DFT results

adsorbate-free Co(0001), surface Co atom (bonded to 9 Co, and to Mo of the adsorbate; 0.1 Å below the adsorbate-free surface's top heavy atom) beside the adsorbed product of the step MoO2Cl* → MoO2* + Cl* (earlier: MoO2Cl2 dissociates at its bond to Cl), at a coverage of 1.19/nm² / r2SCAN+rVV10 (remark: the product may have lower forms) / shortest Co–Co bond length: 2.34 Å / length of the longest cobalt–cobalt bond: 2.64 Å / bond length between surface Co and adsorbate Mo: 2.34 Å